DFT (r2SCAN) run on Ti3Fe2Al (P4/mmm), neutral Ti on the Al site, 24-atom simulation cell, with respect to the elemental phases (remark: doubtful: the cells may be in different spin or electronic states, so their differences needn't come from the stated change) finished: defect formation energy = 0.41 eV
hybrid DFT (HSE06) run on CuPbAsS3 (Pmn21), neutral As on the S site (site 4 of 4), 24-atom simulation cell, with respect to the elemental phases (remark: doubtful: it includes the strain energy of another functional's geometry) finished: defect formation energy = 1.62 eV